Computed values

At the r2SCAN+rVV10 shifted to the HSE06 gap level, BaCuScTe₃ (Cmcm, #63) shows a refractive index at long wavelengths of 3.00, an electronic permittivity of 9.03, a refractive index at 589 nm of 3.67, a birefringence at long wavelengths of 0.200, a birefringence at 589 nm of 0.803 and an onset of direct absorption at 1 per μm of 1.28 eV.
According to r2SCAN+rVV10 shifted to the HSE06 gap, KIBr (C2/m) has a refractive index at long wavelengths of 1.99, an electronic permittivity of 3.96, a refractive index at 589 nm of 2.17, a birefringence at long wavelengths of 0.881, a birefringence at 589 nm of 1.226 and an onset of direct absorption at 1 per μm of 3.15 eV.
At the r2SCAN shifted to the HSE06 gap level, Ce3Sb2N2 (C2/m) shows a refractive index at long wavelengths of 5.03, an electronic permittivity of 25.3, a refractive index at 589 nm of 3.35, a birefringence at long wavelengths of 1.082, a birefringence at 589 nm of 1.242 and an onset of direct absorption at 1 per μm of 0.62 eV.
According to r2SCAN+rVV10 shifted to the HSE06 gap, C₃H₉N₃O₂ (P2₁2₁2₁, #19) has a refractive index at long wavelengths of 1.61, an electronic permittivity of 2.58, a refractive index at 589 nm of 1.62, a birefringence at long wavelengths of 0.188, a birefringence at 589 nm of 0.200 and a Abbe number of 52.
At the r2SCAN shifted to the HSE06 gap level, LiCe₂ScS₅ (Cmc2₁, #36) shows a refractive index at long wavelengths of 2.57, an electronic permittivity of 6.61, a refractive index at 589 nm of 2.65, a birefringence at long wavelengths of 0.088, a birefringence at 589 nm of 0.195 and an onset of direct absorption at 1 per μm of 1.61 eV.
According to r2SCAN+U shifted to the HSE06 gap, CrV5O12 (C2) has a refractive index at long wavelengths of 2.33, an electronic permittivity of 5.41, a refractive index at 589 nm of 2.71, a birefringence at long wavelengths of 0.222, a birefringence at 589 nm of 0.489 and an onset of direct absorption at 1 per μm of 2.23 eV.
At the r2SCAN+rVV10 shifted to the HSE06 gap level, TlPb₂PuBr₈ (P2/m, #10) shows a refractive index at long wavelengths of 1.95, an electronic permittivity of 3.81, a refractive index at 589 nm of 2.00, a birefringence at long wavelengths of 0.045, a birefringence at 589 nm of 0.045 and a Abbe number of 25.
According to r2SCAN+rVV10 shifted to the HSE06 gap, NaGeP (R3m, #160) has a refractive index at long wavelengths of 2.99, an electronic permittivity of 8.96, a refractive index at 589 nm of 3.54, a birefringence at long wavelengths of 0.402, a birefringence at 589 nm of 0.439 and an onset of direct absorption at 1 per μm of 2.23 eV.
According to r2SCAN+rVV10 shifted to the HSE06 gap, Na₃NpO₄(OH)₂·6H₂O (C2/c, #15) has a refractive index at long wavelengths of 1.63, an electronic permittivity of 2.67, a refractive index at 589 nm of 1.66, a birefringence at long wavelengths of 0.135, a birefringence at 589 nm of 0.149 and a Abbe number of 33.
At the r2SCAN+rVV10 shifted to the HSE06 gap level, C₈H₁₅N₃O₃S (P1̄, #2) shows a refractive index at long wavelengths of 1.69, an electronic permittivity of 2.85, a refractive index at 589 nm of 1.72, a birefringence at long wavelengths of 0.244, a birefringence at 589 nm of 0.271 and a Abbe number of 32.
At the r2SCAN shifted to the HSE06 gap level, Fr₂Ga₂As₂O₇ (Imm2, #44) shows a refractive index at long wavelengths of 1.75, an electronic permittivity of 3.06, a refractive index at 589 nm of 1.78, a birefringence at long wavelengths of 0.036, a birefringence at 589 nm of 0.040 and a Abbe number of 36.
At the r2SCAN+rVV10 shifted to the HSE06 gap level, C10H7BF2N2O2 (P-1) shows a refractive index at long wavelengths of 1.84, an electronic permittivity of 3.39, a refractive index at 589 nm of 1.96, a birefringence at long wavelengths of 0.696, a birefringence at 589 nm of 0.918 and an onset of direct absorption at 1 per μm of 3.22 eV.
According to r2SCAN+rVV10 shifted to the HSE06 gap, Fr₅AgO₂Te (P4/mmm, #123) has a refractive index at long wavelengths of 1.97, an electronic permittivity of 3.88, a refractive index at 589 nm of 2.08, a birefringence at long wavelengths of 0.062, a birefringence at 589 nm of 0.086 and an onset of direct absorption at 1 per μm of 2.81 eV.
According to r2SCAN shifted to the HSE06 gap, Ba₃In₄O₉ (R32, #155) has a refractive index at long wavelengths of 2.01, an electronic permittivity of 4.04, a refractive index at 589 nm of 2.07, a birefringence at long wavelengths of 0.052, a birefringence at 589 nm of 0.055 and a Abbe number of 23.
According to r2SCAN shifted to the HSE06 gap, Li₄SnS₄ (Pnma, #62) has a refractive index at long wavelengths of 2.09, an electronic permittivity of 4.38, a refractive index at 589 nm of 2.18, a birefringence at long wavelengths of 0.079, a birefringence at 589 nm of 0.101 and a Abbe number of 17.
At the r2SCAN shifted to the HSE06 gap level, LaYV2O8 (I-4m2) shows a refractive index at long wavelengths of 2.02, an electronic permittivity of 4.07, a refractive index at 589 nm of 2.07, a birefringence at long wavelengths of 0.163, a birefringence at 589 nm of 0.177 and a Abbe number of 28.